- pristine Pd(111), C atom (in C6H14NSi; bonded to H, N and 2 C; one of 2 alike) of reacted SiH3(NiPr2) (split into C6H14NSi (on Pd) and 3 × H (on Pd)), adsorption density 0.95 nm⁻²: PBEsol ΔSCF on r2SCAN+rVV10 geometries (remark: not checked against measurements; other products may be lower; the hole is probably overscreened in this small cell; a charge-transfer final state, so the main line may lie higher) core-level C 1s binding-energy shift (relative to C bonded to H, N and 2 C in gaseous SiH3(NiPr2), after adding the adsorbate-free surface's work function) -0.21 eV
- pre-reaction complex of the gas-phase ligand exchange Hf(CH3O)2(CH3)2 + Al(CH3)3 → Hf(CH3O)(CH3)3 + Al(CH3O)(CH3)2, spin singlet: PBE0-D3(BJ)//ωB97X-D3(BJ) (remark: not checked against measurements) enthalpy at 298 K relative to the separated reactants -80.2 kJ/mol
- β-Si3N4(0001) with 6.0 NH2 and 6.0 NH per nm², band of the antisymmetric Si-N stretch of N bonded to Hf and two Si (one mode per cell) at the reacting site after the step N-H* + N-HfCl3* → (N)2HfCl2* + HCl (earlier: HfCl4 binds at N-H and loses Cl as HCl), 1.5 nm² cell: DFT-PBEsol (remark: such values missed their lab check in r2SCAN+rVV10; another conformer than in r2SCAN+rVV10; the product may have lower forms) harmonic wavenumber 1090 cm-1
- pristine W(110), C atom (bonded to H and 2 C, and to 2 W of the surface) of intact adsorbed benzaldehyde, adsorption density 0.88 nm⁻²: PBEsol ΔSCF on r2SCAN+rVV10 geometries (remark: its lab check passed, but had no case like this) core-level C 1s binding energy (from the Fermi level, calibrated to one measured line) 284.75 eV